Q: What does DFT-r2SCAN give for CrB-type ThPt?
A: The r2SCAN logarithmically averaged phonon energy ħω_log is 7.9 meV and the λ_ep⟨(ħω)²⟩ is 32 meV².